Simulation summary

With HSE06 ΔSCF on r2SCAN+rVV10 geometries, we obtain for an F atom (bonded to O of the surface) of reacted F2 (split into F (on Si) and FHO (with OH from the slab, with no bond to the surface)) on a-SiO2 (4.1 OH/nm²) (adsorbed at an areal density of 0.69/nm²) (remark: not checked against measurements; one small patch, and a learned potential made the glass; the surface is metastable, as it has a lower form; other products may be lower; less sure, as electrons probably drifted into a level that the hole pulls down) a F 1s binding energy shift relative to F bonded to F in gas-phase F2 of -3.54 eV.
Calculations on polar orthorhombic (Pca21) Hf0.5Zr0.5O2 with Al on 6.25% of the cation sites, Sc on 6.25% of the cation sites and compensating vacancies on 3.12% of the O sites (stress-free, one quasi-random Hf14Zr14Al2Sc2O62 cell, uniform polarization reversal through the tetragonal structure) with DFT-LDA (remark: not checked against measurements; a more distorted form of the stress-free polar phase is lower) yield an energy offset of the reversed-polarization state from the starting state, without dopant migration of 45.7 meV per formula unit and a switched charge density along c divided by two (Ps) of 46.5 μC/cm2.
With rev-vdW-DF2, we obtain for the elementary step CH3C(C)C(CH2)CH3* + * → CH3C(C)C(CH)CH3* + H* on Ru(0001) (remark: this method missed its lab check) a forward barrier Ea,fwd, referenced to the adsorbed reactant of 0.18 eV.
Calculations on cyclo[CCCH2CH2CCHCH2CH2] adsorbed on Ir(211) with RPBE//rev-vdW-DF2 (remark: the same calculation in rev-vdW-DF2 missed its lab check) yield a formation energy with CH4(g) and H2(g) as reference states of 8.32 eV.
With DFT (r2SCAN), we obtain for an O atom (bonded to 4 In; 3.09 Å from the defect) at interstitial H (charge -1; as a hydroxyl; nearest metals In at 2.6 Å, In at 2.6 Å, Zn at 2.7 Å, In at 2.8 Å and In at 2.8 Å) in amorphous phase of In-Ga-Zn-O with 4:1:1 cation stoichiometry (remark: such values missed their lab check; a learned potential made the glass; metals trap two of the electrons, and in HSE06 such forms are almost never as stable as charge +1) a nuclear quadrupole coupling constant C_Q of ¹⁷O of 2.62 MHz and a quadrupolar asymmetry of 0.49.
With LC-ωPBE-D3(BJ)/SMD//B3LYP-D4, we obtain for acid hydrolysis of the Ta–O bond in the Ta2O5 cluster model TaO(OH)2-OTaO(OH)2 by aqueous H3O⁺ (explicit solvation by 2 extra waters, 1 molar etchant, hydrolytic mechanism) (remark: this method missed its lab check; the metal has fewer neighbors than in many solids, so may react far more easily than its film; the metal may hold too few waters; ωB97M-V's barriers on metals are below measured ones; forms with a further bridge, which can be much lower, were left out) a ΔG‡(25 °C, largest rise from reactants or any earlier minimum) of 68.4 kJ mol⁻¹ and a lg(k/s⁻¹) per bond from Eyring theory at 25 °C and c(etchant) = 1 mol/L of 0.8.
Calculations on the reaction O-[C3H9Si]* + Hf(MeCp)2Me2 → O-Hf(MeCp)2Me* + [C3H9Si]Me (Hf(MeCp)2Me2 = dimethylbis(methylcyclopentadienyl)hafnium) at a full inhibitor layer of (dimethylamino)trimethylsilane (bound by SiMe3(NMe2) + H* → SiC3H9* + C2H7N; 2.5 per nm²) on amorphous HfO2 with 6.7 OH per nm² (1.19 nm² cell, gas at 10 Pa) with transition-state theory on HSE06-D3(BJ)//r2SCAN+rVV10 (remark: not checked against measurements; from a constrained structure, not a true saddle; one patch of a glass that a learned potential made; the final products' energy is unknown; with estimated vibrations) yield a log10 of net reaction events per site per second at 150 °C, disregarding competing reactions of -39.1, a log10 of net reaction events per site per second at 250 °C, disregarding competing reactions of -32.3 and a log10 of net reaction events per site per second at 350 °C, disregarding competing reactions of -27.6.
Calculations on the reaction TiCl4* → TiCl3* + Cl* on Si-terminated C54-TiSi2(111) precovered with 5.9 Cl per nm² (lateral cell area: 1.36 nm²) with harmonic transition-state theory on RPBE//rev-vdW-DF2 (remark: the surface itself rearranges; may be too fast, as any rise to the separated fragments isn't counted) yield a log₁₀ of the reaction probability per gas-surface collision at 300 °C, without blocking by the layer of -21.8.
With transition-state theory on optB88-vdW//r2SCAN+rVV10, we obtain for the reaction O-H* + Hf(NMe2)4 → O-Hf(NMe2)3* + HNMe2 (Hf(NMe2)4 = tetrakis(dimethylamido)hafnium) at a full inhibitor layer of trimethoxy(propyl)silane (bound by Si(nPr)(OMe)3 + H* → SiC5H13O2* + CH4O; 2.0 per nm²), less one molecule per cell, on W native oxide, modeled as a-WO3 with 4.1 OH/nm² (1.46 nm² periodic slab, gas held at 10 Pa) (remark: not checked against measurements; from a constrained structure, not a true saddle; one patch of a glass that a learned potential made; with estimated vibrations) an Arrhenius activation energy of the reaction from the adsorbed state at 250 °C of 0.54 eV, a decadic logarithm of the rate coefficient in s⁻¹ for reaction out of the adsorbed state at 250 °C of 4.7, a common logarithm of the rate coefficient for the reverse process (per second) at 250 °C of 2.4 and a log10 of the reactive uptake coefficient at 250 °C of -1.9.
Calculations on an O atom (neighbours Ga at 1.83 Å (which has 5 O), In at 2.10 Å (5 O), In at 2.16 Å (4 O); 3.34 Å from the defect) at an O vacancy (charge 0; the missing O was bonded to 3 In and 1 Zn; nearest metals In at 1.7 Å, In at 1.8 Å, In at 2.7 Å, Zn at 2.7 Å and In at 3.6 Å) in amorphous phase of In-Ga-Zn-O with 5:1:3 cation stoichiometry (broadened by 1 eV, energy scale aligned to the experimental peak of ZnO) with r2SCAN with a full core hole (remark: not checked against measurements; a learned potential made the glass) yield an O K-edge absorption cross section at the 1st of 3 peaks of 0.87 Mb, a maximum cross-section σ_max of O K-edge absorption peak 2 of 3 of 0.90 Mb and an O K-edge absorption cross section at the 3rd of 3 peaks of 0.35 Mb.
Calculations on an O atom (neighbours In at 2.02 Å (which has 4 O), In at 2.06 Å (5 O), In at 2.16 Å (6 O)) in amorphous In-Ga oxide (In:Ga = 1:1) (defect-free, quenched sample 1, 1 eV broadening, energy scale calibrated to ZnO's measured peak) with r2SCAN with a full core hole (remark: such values missed their lab check; a learned potential made the glass) yield an onset energy of the oxygen K-edge NEXAFS spectrum at the 0.25 Mb level of 531.32 eV, a centroid energy of the O K-edge absorption spectrum between 528 and 548 eV of 538.05 eV, an energy of the 1st of 3 peaks in the oxygen K-edge X-ray absorption spectrum of 533.6 eV, an E_peak (O K-edge XAS, 2nd of 3 peaks) of 536.1 eV and an O K-edge XAS peak energy E_peak (3rd of 3) of 541.0 eV.
With HSE06 ΔSCF on r2SCAN geometries, we obtain for an O atom (neighbours Ga at 1.81 Å (which has 4 O), Zn at 1.90 Å (4 O), In at 2.08 Å (4 O); 2.91 Å from the defect) at interstitial H (charge -1; as H on metal; nearest metals In at 1.8 Å, Ga at 2.7 Å, Zn at 2.9 Å, Ga at 2.9 Å and In at 2.9 Å) in amorphous InGaZnO4 (cooled at 3 K/ps) (remark: not checked against measurements; a learned potential made the glass; usually not the lowest form at this charge; includes a lasting rearrangement of the glass; without the cell's charged background, about 0.2 eV higher per unit of positive charge) an O 1s binding energy relative to the average for oxygen in the defect-free film of 0.11 eV.